Calculated properties

formula & system & functional & remark & result \\
\hline
Si(SiH$_{3}$)F$_{2}$-H + F⁻ + NH$_{4}$⁺ (aq), Si-H bond cleavage (Si cluster) & 1 M pre-complexed etchant, +3 explicit H2O, associative route & ωB97M-V/SMD//B3LYP-D4 & this method missed its lab check & ΔG$_{RC}$ relative to isolated reactants (T = 25 °C) 24.5 kJ mol⁻¹; Gibbs energy of the first transition state relative to the separated reactants (Si-F forms and Si-O forms, 25 °C) 50.0 kJ/mol; ΔG$_{IM}$ relative to the sum of the isolated reactants (adduct intermediate, T = 25 °C) 10.2 kJ mol⁻¹; ΔG(separated reactants → TS2) at 25 °C (3 H transfers with Si–H bond breaking) 67.9 kJ mol⁻¹; Gibbs free energy of the product complex relative to the separated reactants at 25 °C -109.0 kJ mol⁻¹ \\
the aqueous cleavage of the Si-N bond of Si(NH2)2(OH)-NHSiH3 (a cluster model of silicon nitride) by H3PO4 with H3O⁺ & 3 further explicit waters, etchant at 1 mol/L, its parts already together, associative path & r2SCAN-D4/SMD//B3LYP-D4 & this method missed its lab check & ΔG$_{RC}$ relative to isolated reactants (T = 25 °C) -29.7 kJ mol⁻¹; Gibbs free energy of the first transition state (Si-O bond formation) relative to the separated reactants at 25 °C -25.3 kJ mol⁻¹; relative free energy ΔG of the adduct IM1 at 25 °C (separated reactants taken as zero) -90.5 kJ mol⁻¹; ΔG(separated reactants → TS2) at 25 °C (H transfer) -50.8 kJ mol⁻¹; Gibbs energy ΔG of the 2nd intermediate (addition complex) relative to the infinitely separated reactants at 25 °C -63.0 kJ mol⁻¹; G(TS3, H transfer) − G(isolated reactants) at 25 °C -55.5 kJ mol⁻¹ \\
joint HF–H$_{3}$PO$_{4}$ attack on the Si-O bond of Si(OH)$_{2}$F-OH in water & 1 M pre-complexed etchant, +3 explicit H2O, associative route & ωB97M-V/SMD//B3LYP-D4 & this method missed its lab check & ΔG$_{RC}$ relative to isolated reactants (T = 25 °C) 24.9 kJ mol⁻¹; Gibbs free energy difference ΔG at 25 °C of transition state 1 (Si-F formation accompanied by H transfer) with respect to the sum of the isolated reactants 43.9 kJ mol⁻¹; relative free energy ΔG of the adduct IM1 at 25 °C (separated reactants taken as zero) 13.1 kJ mol⁻¹; Gibbs energy ΔG of the 2nd intermediate (addition complex) relative to the infinitely separated reactants at 25 °C 25.8 kJ mol⁻¹; Gibbs free energy of the third intermediate (adduct) relative to the separated reactants at 25 °C 13.9 kJ mol⁻¹; ΔG(TS3, Si–O cleavage) vs. separated reactants at 25 °C 24.4 kJ mol⁻¹ \\
the aqueous oxidation of the Si-C bond of Si(OH)2F-CH3 (a cluster model of a low-k organosilicate) by H2O2 & 3 further explicit waters, etchant at 1 mol/L, multistep oxidation & r2SCAN-D4/SMD//B3LYP-D4 & this method missed its lab check & ΔG$_{RC}$ relative to isolated reactants (T = 25 °C) 12.2 kJ mol⁻¹; ΔG$_{IM}$ relative to the sum of the isolated reactants (adduct intermediate, T = 25 °C) 63.9 kJ mol⁻¹; Gibbs energy of the second transition state relative to the separated reactants (C-O forms, Si-C breaks and O-O breaks, 25 °C) 105.0 kJ/mol; Gibbs free energy of the product complex relative to the separated reactants at 25 °C -319.0 kJ mol⁻¹ \\
Si(OSiH$_{3}$)$_{3}$-H + Cl$_{2}$ reaction in water oxidizing the Si-H bond (cluster model of silicon's native oxide) & concerted oxidation with 3 additional explicit waters, etchant concentration 1 mol L⁻¹ & LC-ωPBE-D3(BJ)/SMD//B3LYP-D4 & this method missed its lab check & ΔG$_{RC}$ relative to isolated reactants (T = 25 °C) 40.5 kJ mol⁻¹; Gibbs energy of the transition state relative to the separated reactants (Si-O forms, H-Cl forms, Si-H breaks, Cl-Cl breaks and H transfer, 25 °C) 47.6 kJ/mol; Gibbs free energy of the product complex relative to the separated reactants at 25 °C -306.4 kJ mol⁻¹ \\
the aqueous oxidation of the Ge-H bond of Ge(GeH3)3-H (a cluster model of germanium) by H2O2 with F⁻ & 3 further explicit waters, etchant at 1 mol/L, its parts already together, one-step oxidation & LC-ωPBE-D3(BJ)/SMD//B3LYP-D4 & this method missed its lab check & ΔG$_{RC}$ relative to isolated reactants (T = 25 °C) 14.5 kJ mol⁻¹; transition-state Gibbs free energy relative to separated reactants, Ge-O and H-O formation, Ge-H and O-O cleavage and H transfer at 25 °C 179.1 kJ mol⁻¹; Gibbs free energy of the product complex relative to the separated reactants at 25 °C -332.3 kJ mol⁻¹ \\
In–O bond-breaking reaction between the In silicate model cluster [In(OH)$_{3}$-OSi(OH)$_{3}$]⁻ and HF$_{2}$⁻ in aqueous medium & 3 additional explicit water molecules, 1 M etchant, pathway in which the metal first binds the incoming group & PBE0-D3(BJ)/SMD//B3LYP-D4 & this method missed its lab check; continuum solvation is poor at so high a charge; includes the metal's uptake of water; the metal may hold too few waters; forms with a further bridge, which can be much lower, were left out & ΔG$_{RC}$ relative to isolated reactants (T = 25 °C) -7.0 kJ mol⁻¹; TS3 free energy relative to infinitely separated reactants (In–O scission with 2 H transfers, T = 25 °C) 1.0 kJ mol⁻¹ \\
Si nitride Si-N bond cleavage by OH⁻ (Si(NH$_{2}$)$_{3}$-NH$_{2}$ cluster, aqueous phase) & no further explicit solvent waters, etchant at 1 M, associative pathway & LC-ωPBE-D3(BJ)/SMD//B3LYP-D4 & this method missed its lab check; with so few waters the separated reactants lie too high, so the etchant seems too reactive & ΔG$_{RC}$ relative to isolated reactants (T = 25 °C) 19.6 kJ mol⁻¹; Gibbs free energy of the first transition state (Si-O bond formation) relative to the separated reactants at 25 °C 64.1 kJ mol⁻¹; ΔG$_{IM}$ relative to the sum of the isolated reactants (adduct intermediate, T = 25 °C) 35.7 kJ mol⁻¹; free energy of the second transition state (Si–N bond breaking and hydrogen transfer) with respect to the isolated reactants at 25 °C 90.3 kJ mol⁻¹; Gibbs free energy of the product complex relative to the separated reactants at 25 °C -37.7 kJ mol⁻¹ \\
Si-C bond breaking by OH⁻ in the water-solvated Si(OH)$_{3}$-CH$_{3}$ cluster model of a low-permittivity organosilicate & 2 extra explicit H2O, [etchant] = 1 M, associative pathway & r2SCAN-D4/SMD//B3LYP-D4 & this method missed its lab check & ΔG$_{RC}$ relative to isolated reactants (T = 25 °C) -13.9 kJ mol⁻¹; Gibbs free energy of the first transition state (Si-O bond formation) relative to the separated reactants at 25 °C 36.9 kJ mol⁻¹; ΔG$_{IM}$ relative to the sum of the isolated reactants (adduct intermediate, T = 25 °C) 27.6 kJ mol⁻¹; ΔG$_{TS2}$ relative to the free reactants (Si-C breaking with H transfer, T = 25 °C) 113.0 kJ mol⁻¹; Gibbs free energy of the product complex relative to the separated reactants at 25 °C -104.2 kJ mol⁻¹ \\
hydrolysis of the Si-H bond of Si(GeH$_{3}$)$_{3}$-H (a cluster model of SiGe) by water assisted by NH$_{3}$ in aqueous solution & 3 extra explicit H2O, [etchant] = 1 M, associative pathway & ωB97M-V/SMD//B3LYP-D4 & this method missed its lab check & ΔG$_{RC}$ relative to isolated reactants (T = 25 °C) 29.6 kJ mol⁻¹; Gibbs free energy difference ΔG at 25 °C of transition state 1 (Si-O formation accompanied by H transfer) with respect to the sum of the isolated reactants 86.1 kJ mol⁻¹; ΔG$_{IM}$ relative to the sum of the isolated reactants (adduct intermediate, T = 25 °C) 66.7 kJ mol⁻¹; G$_{rel}$ of the second TS (Si–H bond rupture with H transfer, 25 °C, zero at the isolated reactants) 108.3 kJ mol⁻¹; Gibbs free energy of the product complex relative to the separated reactants at 25 °C -23.4 kJ mol⁻¹ \\
aqueous-phase Si-C oxidation of Si(OH)$_{2}$F-CH$_{2}$SiH$_{3}$ (cluster model of either SiC or SiCO) by HO$_{2}$⁻ & 3 additional explicit water molecules, 1 M etchant, stepwise oxidation & ωB97M-V/SMD//B3LYP-D4 & this method missed its lab check & ΔG$_{RC}$ relative to isolated reactants (T = 25 °C) -17.2 kJ mol⁻¹; Gibbs free energy of the first transition state (Si-O bond formation) relative to the separated reactants at 25 °C 14.9 kJ mol⁻¹; ΔG$_{IM}$ relative to the sum of the isolated reactants (adduct intermediate, T = 25 °C) -9.4 kJ mol⁻¹; Gibbs free energy of the product complex relative to the separated reactants at 25 °C -323.0 kJ mol⁻¹ \\
Ga–N bond breaking in Ga(OH)$_{2}$(H$_{2}$O)-NHGa(OH)$_{2}$(H$_{2}$O) (GaN model cluster) by H$_{2}$O$_{2}$(aq) with its O–O bond retained & 3 additional explicit water molecules, 1 M etchant, pathway in which the metal first binds the incoming group & r2SCAN-D4/SMD//B3LYP-D4 & this method missed its lab check; includes the metal's uptake of water; the metal may hold too few waters; forms with a further bridge, which can be much lower, were left out & ΔG$_{RC}$ relative to isolated reactants (T = 25 °C) -22.5 kJ mol⁻¹; Gibbs free energy of the intermediate (bond intact, new non-water ligand on the metal) relative to the separated reactants at 25 °C -17.6 kJ mol⁻¹; Gibbs free energy of the product complex relative to the separated reactants at 25 °C -28.3 kJ mol⁻¹ \\
joint HF–H$_{3}$PO$_{4}$ attack on the Si-O bond of Si(OH)F$_{2}$-OH in water & 1 M pre-complexed etchant, +3 explicit H2O, associative route & PBE0-D3(BJ)/SMD//B3LYP-D4 & this method missed its lab check & ΔG$_{RC}$ relative to isolated reactants (T = 25 °C) 16.5 kJ mol⁻¹; Gibbs free energy of the first transition state (Si-F bond formation) relative to the separated reactants at 25 °C 34.5 kJ mol⁻¹; relative free energy ΔG of the adduct IM1 at 25 °C (separated reactants taken as zero) 2.9 kJ mol⁻¹; ΔG(separated reactants → TS2) at 25 °C (H transfer) 13.3 kJ mol⁻¹; Gibbs energy ΔG of the 2nd intermediate (addition complex) relative to the infinitely separated reactants at 25 °C 11.8 kJ mol⁻¹; Gibbs free energy of the product complex relative to the separated reactants at 25 °C 7.2 kJ mol⁻¹ \\
H$_{3}$PO$_{4}$-induced Hf–N bond rupture in the oxidized hafnium nitride surface model HfF$_{3}$-NH$_{2}$ under aqueous conditions & 3 additional explicit water molecules, 1 M etchant, pathway in which the metal first binds the incoming group & ωB97M-V/SMD//B3LYP-D4 & this method missed its lab check; includes the metal's uptake of water; the metal may hold too few waters & ΔG$_{RC}$ relative to isolated reactants (T = 25 °C) -163.4 kJ mol⁻¹; Gibbs free energy of the first transition state (Hf-O bond formation) relative to the separated reactants at 25 °C -141.1 kJ mol⁻¹; Gibbs free energy of the intermediate (bond intact, new non-water ligand on the metal) relative to the separated reactants at 25 °C -193.4 kJ mol⁻¹; relative free energy of TS2 at 25 °C (Hf-N cleavage, separated reactants taken as zero) -145.0 kJ mol⁻¹; Gibbs free energy of the product complex relative to the separated reactants at 25 °C -211.1 kJ mol⁻¹ \\
Si–N bond cleavage in SiF$_{3}$-N(CH$_{3}$)$_{2}$ (a cluster model of SiCN) by HF$_{2}$⁻ in aqueous solution & 3 extra explicit H2O, [etchant] = 1 M, associative pathway & ωB97M-V/SMD//B3LYP-D4 & this method missed its lab check & ΔG$_{RC}$ relative to isolated reactants (T = 25 °C) 33.1 kJ mol⁻¹; Gibbs free energy difference ΔG at 25 °C of transition state 1 (Si-F formation accompanied by H transfer) with respect to the sum of the isolated reactants 33.4 kJ mol⁻¹; relative free energy ΔG of the adduct IM1 at 25 °C (separated reactants taken as zero) -8.4 kJ mol⁻¹; Gibbs free energy of TS2 (2 H transfers) relative to the separated reactants at 25 °C 1.8 kJ mol⁻¹; Gibbs energy ΔG of the 2nd intermediate (addition complex) relative to the infinitely separated reactants at 25 °C -61.3 kJ mol⁻¹; Gibbs free energy of TS3 (Si-F bond formation) relative to the separated reactants at 25 °C -46.9 kJ mol⁻¹ \\
Si–O bond cleavage in SiF$_{3}$-OSi(OH)$_{3}$ (a cluster model of SiO$_{2}$) by OH⁻ in aqueous solution & 4 extra explicit H2O, [etchant] = 1 M, associative pathway & PBE0-D3(BJ)/SMD//B3LYP-D4 & this method missed its lab check & ΔG$_{RC}$ relative to isolated reactants (T = 25 °C) -33.2 kJ mol⁻¹; relative free energy ΔG of the adduct IM1 at 25 °C (separated reactants taken as zero) -31.2 kJ mol⁻¹; Gibbs free energy of TS2 (2 H transfers) relative to the separated reactants at 25 °C -36.0 kJ mol⁻¹; Gibbs energy ΔG of the 2nd intermediate (addition complex) relative to the infinitely separated reactants at 25 °C -83.6 kJ mol⁻¹; Gibbs free energy of TS3 (Si-O bond formation) relative to the separated reactants at 25 °C -45.3 kJ mol⁻¹; Gibbs free energy of the third intermediate (adduct) relative to the separated reactants at 25 °C -50.1 kJ mol⁻¹ \\
cleavage of the Si–O bond of Si(CH$_{3}$)(OH)$_{2}$–OSi(OH)$_{3}$ in water by HO$_{2}$⁻ acting without breaking its own O–O bond (cluster model of a low-k organosilicate dielectric) & 3 extra explicit H2O, [etchant] = 1 M, associative pathway & LC-ωPBE-D3(BJ)/SMD//B3LYP-D4 & this method missed its lab check & ΔG$_{RC}$ relative to isolated reactants (T = 25 °C) -15.9 kJ mol⁻¹; Gibbs free energy of the first transition state (Si-O bond formation) relative to the separated reactants at 25 °C 25.9 kJ mol⁻¹; ΔG$_{IM}$ relative to the sum of the isolated reactants (adduct intermediate, T = 25 °C) 17.7 kJ mol⁻¹; free energy of the second transition state (Si–O bond breaking and hydrogen transfer) with respect to the isolated reactants at 25 °C 57.6 kJ mol⁻¹; Gibbs free energy of the product complex relative to the separated reactants at 25 °C 11.5 kJ mol⁻¹ \\
aqueous cleavage of the Si-H bond of SiH2(NH2)-H (a cluster model of hydrogen-rich nitride or polysilazane) by water & microsolvated by 3 additional waters, in pure water, associative channel & DLPNO-CCSD(T)/CBS//B3LYP-D4 plus ωB97M-V/SMD solvation & this method missed its lab check & ΔG$_{RC}$ relative to isolated reactants (T = 25 °C) 16.9 kJ mol⁻¹; free energy of TS1 with respect to the isolated reactants at 25 °C (Si–O formation with 4 H transfers) 79.2 kJ mol⁻¹; ΔG$_{IM}$ relative to the sum of the isolated reactants (adduct intermediate, T = 25 °C) -11.1 kJ mol⁻¹; ΔG(separated reactants → TS2) at 25 °C (2 H transfers with Si–H bond breaking) 98.4 kJ mol⁻¹; Gibbs free energy of the product complex relative to the separated reactants at 25 °C -90.0 kJ mol⁻¹ \\
the aqueous cleavage of the Si-Ge bond of Si(OH)3-Ge(SiH3)3 (a cluster model of SiGe) by HF2⁻ & 3 further explicit waters, etchant at 1 mol/L, associative path & PBE0-D3(BJ)/SMD//B3LYP-D4 & this method missed its lab check & ΔG$_{RC}$ relative to isolated reactants (T = 25 °C) 7.3 kJ mol⁻¹; Gibbs free energy difference ΔG at 25 °C of transition state 1 (Si-F formation accompanied by H transfer) with respect to the sum of the isolated reactants 51.7 kJ mol⁻¹; relative free energy ΔG of the adduct IM1 at 25 °C (separated reactants taken as zero) 28.3 kJ mol⁻¹; free energy of intermediate 2, with the bond cleaved and a new group on the centre, relative to the isolated reactants at 25 °C -17.0 kJ mol⁻¹; G(TS3, H transfer) − G(isolated reactants) at 25 °C 7.8 kJ mol⁻¹; Gibbs free energy of the product complex relative to the separated reactants at 25 °C -71.2 kJ mol⁻¹ \\
oxidative attack of aqueous H$_{2}$O$_{2}$, together with NH$_{3}$, on the Si–Ge bond of the SiGe model cluster SiH(GeH$_{3}$)$_{2}$-GeH$_{3}$ & extra explicit H2O: 3, etchant: 1 M and preassociated, oxidation: multistep & ωB97M-V/C-PCM//B3LYP-D4 & this method missed its lab check & ΔG$_{RC}$ relative to isolated reactants (T = 25 °C) 39.5 kJ mol⁻¹; Gibbs free energy of the first transition state (Si-O bond formation) relative to the separated reactants at 25 °C 66.8 kJ mol⁻¹; ΔG$_{IM}$ relative to the sum of the isolated reactants (adduct intermediate, T = 25 °C) 56.8 kJ mol⁻¹; G$_{rel}$ of TS2 (Ge–O formation, Si–Ge and O–O scission, 25 °C, zero at isolated reactants) 83.0 kJ mol⁻¹; Gibbs free energy of the product complex relative to the separated reactants at 25 °C -374.6 kJ mol⁻¹ \\
germanium–germanium bond cleavage of Ge(OH)$_{3}$–GeH$_{3}$ by HF with H$_{3}$O⁺ in water, modelling germanium & 1 M pre-complexed etchant, +3 explicit H2O, associative route & ωB97M-V/C-PCM//B3LYP-D4 & this method missed its lab check & ΔG$_{RC}$ relative to isolated reactants (T = 25 °C) 17.8 kJ mol⁻¹; free energy of TS1 with respect to the isolated reactants at 25 °C (Ge–F formation with 2 H transfers) 32.2 kJ mol⁻¹; relative free energy ΔG of the adduct IM1 at 25 °C (separated reactants taken as zero) 5.2 kJ mol⁻¹; second transition-state free energy at 25 °C for germanium–germanium bond cleavage with 2 hydrogen transfers, referenced to infinitely separated reactants 193.9 kJ mol⁻¹; free energy of intermediate 2, with the bond cleaved and a new group on the centre, relative to the isolated reactants at 25 °C 206.3 kJ mol⁻¹; Gibbs free energy of the product complex relative to the separated reactants at 25 °C 15.1 kJ mol⁻¹ \\
the aqueous cleavage of the Si-N bond of Si(NHSiH3)2(NH2)-NH2 (a cluster model of silicon nitride) by OH⁻ with N(CH3)4⁺ & 3 further explicit waters, etchant at 1 mol/L, its parts already together, associative path & PBE0-D3(BJ)/SMD//B3LYP-D4 & this method missed its lab check & ΔG$_{RC}$ relative to isolated reactants (T = 25 °C) 17.4 kJ mol⁻¹; Gibbs free energy of the first transition state (Si-O bond formation) relative to the separated reactants at 25 °C 51.8 kJ mol⁻¹; relative free energy ΔG of the adduct IM1 at 25 °C (separated reactants taken as zero) 25.9 kJ mol⁻¹; Gibbs energy ΔG of the 2nd intermediate (addition complex) relative to the infinitely separated reactants at 25 °C 13.1 kJ mol⁻¹; ΔG(TS3, Si–N cleavage) vs. separated reactants at 25 °C 17.8 kJ mol⁻¹; Gibbs free energy of the product complex relative to the separated reactants at 25 °C -52.6 kJ mol⁻¹ \\
aqueous cleavage of the Si-P bond of SiF3-PH2 (a cluster model of phosphorus-doped silicon) by HF & 3 extra explicit H2O, [etchant] = 1 M, associative pathway & DLPNO-CCSD(T)/CBS//B3LYP-D4 plus ωB97M-V/SMD solvation & this method missed its lab check & ΔG$_{RC}$ relative to isolated reactants (T = 25 °C) 39.0 kJ mol⁻¹; free energy of TS1 with respect to the isolated reactants at 25 °C (Si–F formation with 2 H transfers) 43.6 kJ mol⁻¹; relative free energy ΔG of the adduct IM1 at 25 °C (separated reactants taken as zero) 13.0 kJ mol⁻¹; Gibbs free energy of TS2 (2 H transfers) relative to the separated reactants at 25 °C 42.7 kJ mol⁻¹; Gibbs energy ΔG of the 2nd intermediate (addition complex) relative to the infinitely separated reactants at 25 °C -22.4 kJ mol⁻¹; Gibbs free energy of TS3 (Si-O bond formation) relative to the separated reactants at 25 °C -11.9 kJ mol⁻¹ \\
aqueous cleavage of the Si-O bond of SiF-O at a bridgehead of the cage Si(OSiH2O)3SiH (a cluster model of SiO2) by HF2⁻ & 3 extra explicit H2O, [etchant] = 1 M, associative pathway & ωB97M-V/SMD//B3LYP-D4 & this method missed its lab check & ΔG$_{RC}$ relative to isolated reactants (T = 25 °C) 25.8 kJ mol⁻¹; Gibbs free energy of the first transition state (Si-F bond formation) relative to the separated reactants at 25 °C 42.2 kJ mol⁻¹; ΔG$_{IM}$ relative to the sum of the isolated reactants (adduct intermediate, T = 25 °C) 13.8 kJ mol⁻¹; free energy of the second transition state (Si–O bond breaking and hydrogen transfer) with respect to the isolated reactants at 25 °C 35.2 kJ mol⁻¹; Gibbs free energy of the product complex relative to the separated reactants at 25 °C -21.1 kJ mol⁻¹ \\